Within r²SCAN, CuCl₂ [I4̄2d, no. 122] is found to have a ρ of 3.00 g/cm^3 and a cohesive energy of the solid of 2.83 eV atom⁻¹. In experiments on CuCl2 (C2/m), the density is 3386 kg/m³ (298 K) and the cohesive energy is 192.4 kcal/mol (298 K).

Within r²SCAN, AlLa₃ [Pm3̄m, no. 221] is found to have a ρ of 5.95 g/cm^3, an E_compound − E_competing phases of 39 meV per atom, a cohesive energy of the solid of 4.07 eV atom⁻¹ and an electronic DOS g(E_F) of 1.45 per eV per atom. When it is measured, the density is 5.576 g/cm³ (cubic, X-ray density).

Within PBE, BeNi₄As [P2₁/m, no. 11] is found to have a ρ of 8.05 g/cm^3, an E_compound − E_competing phases of 39 meV per atom, a cohesive energy of the solid of 4.54 eV atom⁻¹ and an electronic DOS g(E_F) of 0.43 per eV per atom.

AuLa [Pnma, no. 62] was studied in PBE, where its ρ equals 9.98 g/cm^3, its E_compound − E_competing phases equals -67 meV per atom, its cohesive energy of the solid equals 4.47 eV atom⁻¹ and its electronic DOS g(E_F) equals 0.81 per eV per atom.

MgCsP [P4/nmm, no. 129] was studied in r²SCAN+rVV10, where its ρ equals 3.67 g/cm^3, its E_compound − E_competing phases equals -156 meV per atom and its cohesive energy of the solid equals 2.86 eV atom⁻¹.

V5OsGe2 [P-4m2] was studied in r²SCAN, where its ρ equals 9.26 g/cm^3, its cohesive energy of the solid equals 5.35 eV atom⁻¹ and its electronic DOS g(E_F) equals 0.48 per eV per atom.

Bi₇Te₄S₃ [R3m, no. 160] was studied in r²SCAN, where its ρ equals 7.53 g/cm^3, its E_compound − E_competing phases equals 45 meV per atom, its cohesive energy of the solid equals 2.67 eV atom⁻¹ and its electronic DOS g(E_F) equals 0.21 per eV per atom.

Mn₂ZnTe₄ [I4̄, no. 82] was studied in r²SCAN, where its ρ equals 5.26 g/cm^3, its E_compound − E_competing phases equals 149 meV per atom, its cohesive energy of the solid equals 2.78 eV atom⁻¹ and its electronic DOS g(E_F) equals 0.38 per eV per atom.

PbBa₃S [R3̄c, no. 167] was studied in PBE, where its ρ equals 5.04 g/cm^3 and its cohesive energy of the solid equals 3.46 eV atom⁻¹.

Al₂CoMn [P4/mmm, no. 123] was studied in r²SCAN, where its ρ equals 5.62 g/cm^3, its E_compound − E_competing phases equals 19 meV per atom, its cohesive energy of the solid equals 4.20 eV atom⁻¹ and its electronic DOS g(E_F) equals 0.33 per eV per atom.

BeLu₂O₄ [Fddd, no. 70] was studied in r²SCAN, where its ρ equals 8.63 g/cm^3, its E_compound − E_competing phases equals 146 meV per atom and its cohesive energy of the solid equals 6.87 eV atom⁻¹.

AuMgBr [P3̄m1, no. 164] was studied in r²SCAN+rVV10, where its ρ equals 7.20 g/cm^3, its E_compound − E_competing phases equals 197 meV per atom and its cohesive energy of the solid equals 3.26 eV atom⁻¹.